DFT results

formula  symmetry  system  functional  remark  surface energy γ [J m⁻²]  experimental value
monoclinic Mg3Zn2O5 (magnesium zinc oxide)  C2/m  (100) slab, slab thickness = 4.3 Å  SevenNet-l3i5 (machine-learned potential)  -  2.19  -
rhombohedral lanthanum oxide fluoride  R-3m  (0001) slab, slab thickness = 6.7 Å  PBEsol+D3(BJ)  -  1.29  -
MoN  P63/mmc  (10-10) surface, 4.9 Å film  r2SCAN meta-GGA  doubtful: it includes the strain energy of another functional's geometry  2.09  -
zinc-blende gallium monophosphide  -  (110) slab, slab thickness = 13.5 Å  MS2  doubtful: it includes the strain energy of another functional's geometry  0.89  surface energy 1.9 J/m² (zinc-blende, (110) face)
trigonal MgZnO2 (magnesium zinc oxide)  P3m1  (11-20) slab, slab thickness = 4.9 Å  DFT-LDA  doubtful: it includes the strain energy of another functional's geometry  1.38  -
monoclinic FeNiB2 (iron nickel boride)  P21/m  (010) slab, slab thickness = 9.0 Å  WC  doubtful: it includes the strain energy of another functional's geometry  3.24  -
orthorhombic Ga2AlSb3 (gallium aluminum antimonide)  Imm2  (100) slab, slab thickness = 8.7 Å  r2SCAN meta-GGA  -  0.59  -
Ag2Cd  Immm  (001) surface, 4.5 Å film  DFT (PBE)  -  0.85  -
Mg2PtSi  P63/mmc  (10-10) surface, 11.0 Å film  DFT (PBE)  doubtful: it includes the strain energy of another functional's geometry  1.36  -
hcp Co  P63/mmc  (0001) surface, 9.9 Å film  PET-OMat-S (machine-learned potential)  -  2.11  Co (β (HCP), P63/mmc): mean surface energy 2.1 J/m²
InGaPAs  P3m1  (11-20) surface, 4.1 Å film  DFT (PBEsol)  doubtful: it includes the strain energy of another functional's geometry  0.50  -
trigonal copper indium selenide  P3m1  (11-20) slab, slab thickness = 4.1 Å  PET-MAD-S 1.6 (machine-learned potential)  -  0.31  -
orthorhombic nickel monosilicide  Pmmn  (001) slab, slab thickness = 9.4 Å  r2SCAN meta-GGA  doubtful: it includes the strain energy of another functional's geometry  2.03  -
rhombohedral Hg4ZnSe5 (mercury zinc selenide)  R3m  (11-20) slab, slab thickness = 6.4 Å  DFT (PBEsol)  -  0.23  -
galena (lead monosulfide)  Fm-3m  (001) slab, slab thickness = 11.8 Å  DFT (PBEsol)  -  0.22  -
cinnabar-type HgSe  P3121  (10-10) surface, 13.5 Å film  DFT (PBEsol)  -  0.34  -
trigonal GaAlNAs  P3m1  (11-20) slab, slab thickness = 7.1 Å  DFT-LDA  doubtful: it includes the strain energy of another functional's geometry  0.31  -
B20 RuGe  P213  (001) surface, 9.7 Å film  WC  doubtful: it includes the strain energy of another functional's geometry  1.82  -
monoclinic cobalt diphosphide  P21/c  (010) slab, slab thickness = 5.5 Å  PW91  doubtful: it includes the strain energy of another functional's geometry  1.58  -
trigonal CaZn2Sb2 (calcium zinc antimonide)  P-3m1  (10-11) slab, slab thickness = 6.9 Å  DFT (PBE)  -  0.27  -
tetragonal RbCuTe (rubidium copper telluride)  P4/nmm  (100) slab, slab thickness = 11.8 Å  DFT (PBEsol)  doubtful: it includes the strain energy of another functional's geometry  0.20  -
cubic RuFe intermetallic  Pm-3m  (110) slab, slab thickness = 6.3 Å  DFT (PBE)  -  2.33  -
alpha-elemental iron  -  (110) slab, slab thickness = 5.9 Å  DFT (PBE)  doubtful: it includes the strain energy of another functional's geometry  2.46  Fe (Im-3m): mean surface energy 1.95 J/m²
rhombohedral Ga2CO  R3m  (11-20) slab, slab thickness = 4.9 Å  SevenNet-l3i5 (machine-learned potential)  -  1.17  -
hexagonal LiCuS (lithium copper sulfide)  P63/mmc  (11-20) slab, slab thickness = 3.9 Å  r2SCAN meta-GGA  -  0.51  -
hexagonal close-packed nickel  -  (11-20) slab, slab thickness = 5.0 Å  EAM (force field)  -  2.03  Ni (Fm-3m): mean surface energy 2.28 J/m²
NbW2Si6  C2/m  (100) surface, 12.0 Å film  PET-MAD-S 1.6 (machine-learned potential)  -  2.09  -
monoclinic Sb2STe2  C2/m  (010) slab, slab thickness = 8.3 Å  DFT (PBE)  -  0.14  -
orthorhombic lanthanum rhodium oxide  -  (100) slab, slab thickness = 11.4 Å  DFT-LDA  -  1.64  -
orthorhombic In2GaSb2Bi  Imm2  (010) slab, slab thickness = 9.2 Å  PET-MAD-S 1.6 (machine-learned potential)  -  0.44  -
tetragonal MnFePdNi intermetallic  P4mm  (110) slab, slab thickness = 7.6 Å  DFT (PBEsol)  -  2.03  -
tetragonal Al2NP  P-4m2  (100) slab, slab thickness = 5.3 Å  DFT (PBE)  -  1.15  -